First-principles data

At the r2SCAN level, ScCdAsSe (space group R3m, No. 160) shows a one-third of the trace of the high-frequency dielectric tensor of 7.099, a long-wavelength refractive index n∞ averaged over polarisation directions of 2.664 and a ne − no of 0.131.
According to PBEsol, calcium palladium hydride (CaPdH4) (space group Immm, No. 71) has a one-third of the trace of the high-frequency dielectric tensor of 7.154 and a long-wavelength refractive index n∞ averaged over polarisation directions of 2.675.
At the PBEsol level, Sr3TiSn2O9 (space group P-3m1) shows a one-third of the trace of the high-frequency dielectric tensor of 4.730, a long-wavelength refractive index n∞ averaged over polarisation directions of 2.175 and a ne − no of -0.012.
At the r2SCAN+D4 level, LaSeO3F (space group P-1) shows a one-third of the trace of the high-frequency dielectric tensor of 2.781 and a long-wavelength refractive index n∞ averaged over polarisation directions of 1.668.
At the PBEsol level, Al2CuSe3Br (space group Cm, No. 8) (lattice fixed to that of CuAl2Se3I) (remark: doubtful) shows a one-third of the trace of the high-frequency dielectric tensor of 6.205 and a long-wavelength refractive index n∞ averaged over polarisation directions of 2.491.
According to PBEsol, Ag4Cl3Br (space group I-42m) (+1.5% uniaxial strain along [001]) (remark: doubtful) has a one-third of the trace of the high-frequency dielectric tensor of 4.417 and a long-wavelength refractive index n∞ averaged over polarisation directions of 2.102.
According to r2SCAN+D3(BJ)-ATM, potassium calcium bismuth arsenide (K2Ca2BiAs) (space group P4mm, No. 99) has a one-third of the trace of the high-frequency dielectric tensor of 5.723 and a long-wavelength refractive index n∞ averaged over polarisation directions of 2.392.
At the PBEsol level, cesium rubidium calcium chloride (CsRbCaCl4) (space group I4mm, No. 107) (+2.4% equibiaxial strain in (001), other strain components zero) shows a one-third of the trace of the high-frequency dielectric tensor of 2.528, a long-wavelength refractive index n∞ averaged over polarisation directions of 1.590 and a ne − no of 0.005.
At the AM05 level, potassium barium bismuth antimonide (K2Ba2BiSb) (space group P-4m2, No. 115) (1:1 superlattice) (remark: doubtful) shows a one-third of the trace of the high-frequency dielectric tensor of 6.469 and a long-wavelength refractive index n∞ averaged over polarisation directions of 2.543.
According to r2SCAN, Ca2Ge2Te3Se (space group Pm) has a one-third of the trace of the high-frequency dielectric tensor of 11.26 and a long-wavelength refractive index n∞ averaged over polarisation directions of 3.356.
According to PBEsol, Cu2ZnZrSe4 (space group I-42m) (+1.5% shear strain between [001] and [100]) (remark: doubtful) has a one-third of the trace of the high-frequency dielectric tensor of 10.55 and a long-wavelength refractive index n∞ averaged over polarisation directions of 3.248.
According to r2SCAN, beryllium mercury telluride (Be3HgTe4) (space group P-43m, No. 215) ((110) biaxial strain, ε = -1.5%) (remark: doubtful) has a one-third of the trace of the high-frequency dielectric tensor of 8.209 and a long-wavelength refractive index n∞ averaged over polarisation directions of 2.865.
At the PBEsol level, barium strontium zinc oxide (Ba3SrZn4O8) (space group Pm, No. 6) shows a one-third of the trace of the high-frequency dielectric tensor of 4.520 and a long-wavelength refractive index n∞ averaged over polarisation directions of 2.126.
According to PBEsol, zinc cadmium indium sulfide (Zn3Cd2In2S8) (space group F222, No. 22) (remark: doubtful) has a one-third of the trace of the high-frequency dielectric tensor of 6.382 and a long-wavelength refractive index n∞ averaged over polarisation directions of 2.526.
According to r2SCAN+D4, KGaSbH (space group R3m) has a one-third of the trace of the high-frequency dielectric tensor of 7.649 and a long-wavelength refractive index n∞ averaged over polarisation directions of 2.766.
According to LDA, zinc-blende cadmium sulfide ([111] axis strained uniaxially by +0.8%) (remark: doubtful) has a one-third of the trace of the high-frequency dielectric tensor of 6.627 and a long-wavelength refractive index n∞ averaged over polarisation directions of 2.574. In experiments on unstrained CdS (hawleyite, F-43m), the refractive index is 2.5 (at 589 nm). In experiments on unstrained CdS (zincblende, F-43m), the electronic permittivity is 5.27.